Simulation summary

Task: estimate the HSE result for an O vacancy with added 2 H near the interface of Al2O3 on cation-terminated In0.5Ga0.5As(001) (0.1 Å into the In0.5Ga0.5As from interface 1, the upper cation-terminated (001) face of In0.5Ga0.5As against Al2O3) (remark: one site in one model; one charge is only metastable; this method missed its lab check).
Answer: thermodynamic charge-state transition energy (+2/+1) from the valence band top of In0.5Ga0.5As 0.89 eV

Q: What does r²SCAN give for a P vacancy with added F near the interface of pseudomorphic In0.5Ga0.5As on InP(001) (depth in InP = 2.3 Å, relative to interface 1) (remark: one site in one model; one charge is only metastable; the same calculation in HSE06 missed its lab check)?
A: The thermodynamic charge-state transition energy (+2/+1) from the valence band top of In0.5Ga0.5As is 0.28 eV.

Q: What does TASK give for an As vacancy near the interface of pseudomorphic In0.5Al0.5As on In0.5Ga0.5As(001) (9.5 Å into the In0.5Ga0.5As from interface 2, at a site bonded to 2 Ga + 2 In) (remark: one site in one model; a metastable level in HSE06; not converged with the cell's size; the same calculation in HSE06 missed its lab check)?
A: The thermodynamic charge-state transition energy (0/-1) from the valence band top of In0.5Ga0.5As is 0.69 eV.